Computed values

According to DFT-r2SCAN, CuPd₉Sn₂ [P4/mmm] has a σ_abs/V for a small spherical nanoparticle in water at λ = 400–700 nm of 16 μm²/μm³ and a σ_abs/V for a small spherical nanoparticle in water at λ = 700–1350 nm of 3.8 μm²/μm³. At the DFT-r2SCAN level, delta′-Ti2N [I41/amd] shows a σ_abs/V for a small spherical nanoparticle in water at λ = 400–700 nm of 16 μm²/μm³ and a σ_abs/V for a small spherical nanoparticle in water at λ = 700–1350 nm of 4.7 μm²/μm³. At the DFT-r2SCAN level, C₂CuTi₄Zn [P6̄m2] shows a σ_abs/V for a small spherical nanoparticle in water at λ = 400–700 nm of 14 μm²/μm³ and a σ_abs/V for a small spherical nanoparticle in water at λ = 700–1350 nm of 7.4 μm²/μm³. At the DFT-r2SCAN level, Ga₂Mn₆N [P4/mmm] shows a σ_abs/V for a small spherical nanoparticle in water at λ = 400–700 nm of 17 μm²/μm³ and a σ_abs/V for a small spherical nanoparticle in water at λ = 700–1350 nm of 6.6 μm²/μm³. According to DFT-r2SCAN, CuGe₃La₂Ni₄ [P4̄m2] has a σ_abs/V for a small spherical nanoparticle in water at λ = 400–700 nm of 20 μm²/μm³ and a σ_abs/V for a small spherical nanoparticle in water at λ = 700–1350 nm of 6.9 μm²/μm³. According to DFT-r2SCAN, Ga₂Pt₉W [P4/mmm] has a σ_abs/V for a small spherical nanoparticle in water at λ = 400–700 nm of 8.2 μm²/μm³ and a σ_abs/V for a small spherical nanoparticle in water at λ = 700–1350 nm of 2.7 μm²/μm³. According to DFT-r2SCAN, Ga₁₂Mg₃Pd [P4/mmm] has a σ_abs/V for a small spherical nanoparticle in water at λ = 400–700 nm of 5.2 μm²/μm³ and a σ_abs/V for a small spherical nanoparticle in water at λ = 700–1350 nm of 1.1 μm²/μm³. At the DFT-r2SCAN level, Zr2InN [P63/mmc] shows a σ_abs/V for a small spherical nanoparticle in water at λ = 400–700 nm of 15 μm²/μm³ and a σ_abs/V for a small spherical nanoparticle in water at λ = 700–1350 nm of 4.8 μm²/μm³. According to DFT-r2SCAN, AgLaZr₂ [P4mm] has a σ_abs/V for a small spherical nanoparticle in water at λ = 400–700 nm of 17 μm²/μm³ and a σ_abs/V for a small spherical nanoparticle in water at λ = 700–1350 nm of 3.7 μm²/μm³. According to DFT-r2SCAN, Eu₃LiO₄ [Pnma] has a σ_abs/V for a small spherical nanoparticle in water at λ = 400–700 nm of 6.9 μm²/μm³ and a σ_abs/V for a small spherical nanoparticle in water at λ = 700–1350 nm of 3.7 μm²/μm³. According to DFT-r2SCAN, GeHf₂Pt₉ [P4/mmm] has a σ_abs/V for a small spherical nanoparticle in water at λ = 400–700 nm of 7.7 μm²/μm³ and a σ_abs/V for a small spherical nanoparticle in water at λ = 700–1350 nm of 2.1 μm²/μm³. According to DFT-r2SCAN, Al₂Ir₂MnTi₂Zn [P4̄m2] has a σ_abs/V for a small spherical nanoparticle in water at λ = 400–700 nm of 7.7 μm²/μm³ and a σ_abs/V for a small spherical nanoparticle in water at λ = 700–1350 nm of 2.4 μm²/μm³. At the DFT-r2SCAN level, CaYMg2 [P4/mmm] shows a σ_abs/V for a small spherical nanoparticle in water at λ = 400–700 nm of 26 μm²/μm³ and a σ_abs/V for a small spherical nanoparticle in water at λ = 700–1350 nm of 7.8 μm²/μm³. According to DFT-r2SCAN, SrPd5Sb2 [Immm] has a σ_abs/V for a small spherical nanoparticle in water at λ = 400–700 nm of 25 μm²/μm³ and a σ_abs/V for a small spherical nanoparticle in water at λ = 700–1350 nm of 7.1 μm²/μm³. At the DFT-r2SCAN level, ordered Ta₀.₇₅Nb₀.₂₅Mn [Pmmm] shows a σ_abs/V for a small spherical nanoparticle in water at λ = 400–700 nm of 6.7 μm²/μm³ and a σ_abs/V for a small spherical nanoparticle in water at λ = 700–1350 nm of 1.9 μm²/μm³. According to DFT-r2SCAN, BeCo₂Ge [Fm3̄m] has a σ_abs/V for a small spherical nanoparticle in water at λ = 400–700 nm of 18 μm²/μm³ and a σ_abs/V for a small spherical nanoparticle in water at λ = 700–1350 nm of 6.1 μm²/μm³. According to r2SCAN+rVV10, CuNbS₄Ta [P3m1] has a σ_abs/V for a small spherical nanoparticle in water at λ = 400–700 nm of 6.4 μm²/μm³ and a σ_abs/V for a small spherical nanoparticle in water at λ = 700–1350 nm of 2.5 μm²/μm³. At the DFT-r2SCAN level, CoRuScTa [F4̄3m] shows a σ_abs/V for a small spherical nanoparticle in water at λ = 400–700 nm of 9.0 μm²/μm³ and a σ_abs/V for a small spherical nanoparticle in water at λ = 700–1350 nm of 5.1 μm²/μm³. According to DFT-r2SCAN, Mg2CuAu4Sn [R-3m] has a σ_abs/V for a small spherical nanoparticle in water at λ = 400–700 nm of 12 μm²/μm³ and a σ_abs/V for a small spherical nanoparticle in water at λ = 700–1350 nm of 3.0 μm²/μm³. At the DFT-r2SCAN level, Au4ZnBi [P4/mmm] shows a σ_abs/V for a small spherical nanoparticle in water at λ = 400–700 nm of 17 μm²/μm³ and a σ_abs/V for a small spherical nanoparticle in water at λ = 700–1350 nm of 2.0 μm²/μm³. At the DFT-r2SCAN level, LaRh [Pnma] shows a σ_abs/V for a small spherical nanoparticle in water at λ = 400–700 nm of 12 μm²/μm³ and a σ_abs/V for a small spherical nanoparticle in water at λ = 700–1350 nm of 3.7 μm²/μm³. At the DFT-r2SCAN level, IrPt₂Zn₄ [Cmmm] shows a σ_abs/V for a small spherical nanoparticle in water at λ = 400–700 nm of 22 μm²/μm³ and a σ_abs/V for a small spherical nanoparticle in water at λ = 700–1350 nm of 4.4 μm²/μm³. According to DFT-r2SCAN, Al₃Ca₃Ga [C2/m] has a σ_abs/V for a small spherical nanoparticle in water at λ = 400–700 nm of 17 μm²/μm³ and a σ_abs/V for a small spherical nanoparticle in water at λ = 700–1350 nm of 5.9 μm²/μm³. According to DFT-r2SCAN, B₄MoNbTa₂ [Amm2] has a σ_abs/V for a small spherical nanoparticle in water at λ = 400–700 nm of 15 μm²/μm³ and a σ_abs/V for a small spherical nanoparticle in water at λ = 700–1350 nm of 4.7 μm²/μm³.